DFT results

| Compound | Symmetry | Theory | Result |
|---|---|---|---|
| C$_8$H$_{16}$CuF$_6$N$_4$O$_4$ | C2/c, monoclinic | r2SCAN+rVV10 | average atomic basin volume of nitrogen from Bader analysis 11.8 Å³; average atomic basin volume of hydrogen from Bader analysis 4.6 Å³; average atomic basin volume of copper from Bader analysis 10.1 Å³; average atomic basin volume of carbon from Bader analysis 5.7 Å³; average atomic basin volume of oxygen from Bader analysis 16.5 Å³; average atomic basin volume of fluorine from Bader analysis 14.5 Å³ |
| strontium actinium protactinium antimonide (Sr$_2$AcPaSb$_4$) | P2/m, monoclinic | r2SCAN+rVV10 | average atomic basin volume of strontium from Bader analysis 21.3 Å³; average atomic basin volume of actinium from Bader analysis 27.5 Å³; average atomic basin volume of protactinium from Bader analysis 24.5 Å³; average atomic basin volume of antimony from Bader analysis 47.6 Å³ |
| intermetallic LaMgCoGa$_2$ | P4/mmm, tetragonal | DFT-r2SCAN | average atomic basin volume of lanthanum from Bader analysis 25.6 Å³; average atomic basin volume of magnesium from Bader analysis 7.9 Å³; average atomic basin volume of cobalt from Bader analysis 21.7 Å³; average atomic basin volume of gallium from Bader analysis 22.5 Å³ |
| potassium sodium titanium oxide (KNa$_3$TiO$_4$) | P$\bar{1}$, triclinic | DFT-r2SCAN | average atomic basin volume of potassium from Bader analysis 21.3 Å³; average atomic basin volume of sodium from Bader analysis 9.1 Å³; average atomic basin volume of titanium from Bader analysis 8.5 Å³; average atomic basin volume of oxygen from Bader analysis 21.0 Å³ |
| ordered Hf$_{0.5}$Zr$_{0.5}$Pt$_3$ | P6$_3$/mmc, hexagonal | DFT-r2SCAN | average atomic basin volume of hafnium from Bader analysis 11.5 Å³; average atomic basin volume of zirconium from Bader analysis 11.4 Å³; average atomic basin volume of platinum from Bader analysis 17.8 Å³ |
| SrMgZn2F8 | Cmmm | DFT-r2SCAN | average atomic basin volume of strontium from Bader analysis 16.3 Å³; average atomic basin volume of magnesium from Bader analysis 4.6 Å³; average atomic basin volume of zinc from Bader analysis 9.2 Å³; average atomic basin volume of fluorine from Bader analysis 14.6 Å³ |
| Ba3Pd9SbP2 | P-3m1 | DFT-r2SCAN | average atomic basin volume of barium from Bader analysis 25.5 Å³; average atomic basin volume of palladium from Bader analysis 22.4 Å³; average atomic basin volume of antimony from Bader analysis 24.1 Å³; average atomic basin volume of phosphorus from Bader analysis 14.5 Å³ |
| C$_{24}$H$_{20}$Cl$_2$O$_2$ | P$\bar{1}$, triclinic | r2SCAN+rVV10 | average atomic basin volume of carbon from Bader analysis 9.7 Å³; average atomic basin volume of hydrogen from Bader analysis 6.4 Å³; average atomic basin volume of oxygen from Bader analysis 18.4 Å³; average atomic basin volume of chlorine from Bader analysis 29.0 Å³ |
| Mg4MnPd15 | P4/mmm | DFT-r2SCAN | average atomic basin volume of magnesium from Bader analysis 5.4 Å³; average atomic basin volume of manganese from Bader analysis 10.8 Å³; average atomic basin volume of palladium from Bader analysis 18.0 Å³ |
| intermetallic Sc$_2$GaAl$_2$ | P4/mbm, tetragonal | DFT-r2SCAN | average atomic basin volume of scandium from Bader analysis 12.9 Å³; average atomic basin volume of gallium from Bader analysis 29.1 Å³; average atomic basin volume of aluminum from Bader analysis 20.4 Å³ |
| intermetallic Sc$_5$MgIn$_3$ | P6$_3$/mcm, hexagonal | DFT-r2SCAN | average atomic basin volume of scandium from Bader analysis 14.2 Å³; average atomic basin volume of magnesium from Bader analysis 10.4 Å³; average atomic basin volume of indium from Bader analysis 40.8 Å³ |
| intermetallic Sc$_4$Mg$_3$Fe | P4/mmm, tetragonal | DFT-r2SCAN | average atomic basin volume of scandium from Bader analysis 16.8 Å³; average atomic basin volume of magnesium from Bader analysis 25.5 Å³; average atomic basin volume of iron from Bader analysis 30.3 Å³ |
| gadolinium bismuth oxide (GdBiO$_3$) | R$\bar{3}$, rhombohedral | DFT-r2SCAN | average atomic basin volume of gadolinium from Bader analysis 15.4 Å³; average atomic basin volume of bismuth from Bader analysis 19.8 Å³; average atomic basin volume of oxygen from Bader analysis 14.7 Å³ |
| intermetallic Hf$_5$Rh$_4$Zn | P4/mmm, tetragonal | DFT-r2SCAN | average atomic basin volume of hafnium from Bader analysis 13.9 Å³; average atomic basin volume of rhodium from Bader analysis 21.3 Å³; average atomic basin volume of zinc from Bader analysis 18.4 Å³ |
| Zn2CoF6 | C2/c | r2SCAN+U | average atomic basin volume of zinc from Bader analysis 8.7 Å³; average atomic basin volume of cobalt from Bader analysis 9.5 Å³; average atomic basin volume of fluorine from Bader analysis 12.7 Å³ |
| zinc titanium nitride (ZnTiN$_2$) | I$\bar{4}$2d, tetragonal | DFT-r2SCAN | average atomic basin volume of zinc from Bader analysis 10.9 Å³; average atomic basin volume of titanium from Bader analysis 8.4 Å³; average atomic basin volume of nitrogen from Bader analysis 14.3 Å³ |
| MnP5O15 | P21/m | r2SCAN+U+rVV10 | average atomic basin volume of manganese from Bader analysis 6.5 Å³; average atomic basin volume of phosphorus from Bader analysis 2.9 Å³; average atomic basin volume of oxygen from Bader analysis 16.4 Å³ |
| TiWB | Fmmm | DFT-r2SCAN | average atomic basin volume of titanium from Bader analysis 9.4 Å³; average atomic basin volume of tungsten from Bader analysis 16.5 Å³; average atomic basin volume of boron from Bader analysis 10.7 Å³ |
| intermetallic Ba$_2$CuZn$_3$Sn$_4$ | P$\bar{4}$m2, tetragonal | DFT-r2SCAN | average atomic basin volume of barium from Bader analysis 27.3 Å³; average atomic basin volume of copper from Bader analysis 18.7 Å³; average atomic basin volume of zinc from Bader analysis 19.4 Å³; average atomic basin volume of tin from Bader analysis 29.7 Å³ |
| C$_9$H$_{16}$BF$_4$FeN$_5$O$_3$ | Cc, monoclinic | r2SCAN+rVV10 | average atomic basin volume of iron from Bader analysis 11.1 Å³; average atomic basin volume of boron from Bader analysis 1.0 Å³; average atomic basin volume of carbon from Bader analysis 9.3 Å³; average atomic basin volume of oxygen from Bader analysis 16.3 Å³; average atomic basin volume of nitrogen from Bader analysis 11.8 Å³; average atomic basin volume of hydrogen from Bader analysis 6.2 Å³ |
| intermetallic ScRhAl$_2$ | Cmcm, orthorhombic | DFT-r2SCAN | average atomic basin volume of scandium from Bader analysis 11.6 Å³; average atomic basin volume of rhodium from Bader analysis 32.5 Å³; average atomic basin volume of aluminum from Bader analysis 11.9 Å³ |
| nickel titanium fluoride (NiTiF$_6$) | R$\bar{3}$, rhombohedral | r2SCAN+U | average atomic basin volume of nickel from Bader analysis 8.7 Å³; average atomic basin volume of titanium from Bader analysis 6.5 Å³; average atomic basin volume of fluorine from Bader analysis 14.2 Å³ |
| TbFe5P3 | Pnma, no. 62 | DFT-r2SCAN | average atomic basin volume of terbium from Bader analysis 14.9 Å³; average atomic basin volume of iron from Bader analysis 11.0 Å³; average atomic basin volume of phosphorus from Bader analysis 16.7 Å³ |
| Sr3Al2Ge2 | Immm | DFT-r2SCAN | average atomic basin volume of strontium from Bader analysis 21.9 Å³; average atomic basin volume of aluminum from Bader analysis 21.9 Å³; average atomic basin volume of germanium from Bader analysis 44.5 Å³ |
| Rb2Pd3US6 | Fmmm, no. 69 | DFT-r2SCAN | average atomic basin volume of rubidium from Bader analysis 28.4 Å³; average atomic basin volume of palladium from Bader analysis 19.7 Å³; average atomic basin volume of uranium from Bader analysis 19.1 Å³; average atomic basin volume of sulfur from Bader analysis 28.2 Å³ |
| CaLaAgF6 | P3 | DFT-r2SCAN | average atomic basin volume of silver from Bader analysis 19.1 Å³; average atomic basin volume of calcium from Bader analysis 11.4 Å³; average atomic basin volume of lanthanum from Bader analysis 16.5 Å³; average atomic basin volume of fluorine from Bader analysis 12.8 Å³ |
| intermetallic Ca$_2$In$_3$Sn | Pmm2, orthorhombic | DFT-r2SCAN | average atomic basin volume of calcium from Bader analysis 15.6 Å³; average atomic basin volume of indium from Bader analysis 31.8 Å³; average atomic basin volume of tin from Bader analysis 34.7 Å³ |
| cesium silver lanthanum bromide (CsAg$_2$LaBr$_6$) | C2/m, monoclinic | r2SCAN+rVV10 | average atomic basin volume of cesium from Bader analysis 41.2 Å³; average atomic basin volume of silver from Bader analysis 23.6 Å³; average atomic basin volume of lanthanum from Bader analysis 21.4 Å³; average atomic basin volume of bromine from Bader analysis 39.0 Å³ |
| ClF$_3$ | Pnma, orthorhombic | r2SCAN+rVV10 | average atomic basin volume of chlorine from Bader analysis 14.9 Å³; average atomic basin volume of fluorine from Bader analysis 13.5 Å³ |
| intermetallic ScPd$_3$Au$_2$ | Cmmm, orthorhombic | DFT-r2SCAN | average atomic basin volume of scandium from Bader analysis 9.8 Å³; average atomic basin volume of palladium from Bader analysis 16.8 Å³; average atomic basin volume of gold from Bader analysis 18.8 Å³ |
| Cm$_4$SiS$_3$ | I4/mmm, tetragonal | DFT-r2SCAN | mean Bader volume per curium atom 20.7 Å³; average atomic basin volume of silicon from Bader analysis 28.8 Å³; average atomic basin volume of sulfur from Bader analysis 25.4 Å³ |
| CrAl4 | I4/m | DFT-r2SCAN | average atomic basin volume of chromium from Bader analysis 15.7 Å³; average atomic basin volume of aluminum from Bader analysis 14.9 Å³ |